| crystal | system | functional | remark | average reaction energy from zero to this coverage [eV] | mean ΔE_rxn from 19.5 nm⁻² up to this coverage [eV] |
|---|---|---|---|---|---|
| initially bare Nb(110), after adsorbing 26.1 O per nm² | reaction 1/2 O2(g) → O(surface), 0.92 nm² cell | rev-vdW-DF2//r2SCAN+rVV10 | r2SCAN+rVV10 missed its lab check; a rebuilt layer, which a real surface needn't reach | -4.43 | -3.96 |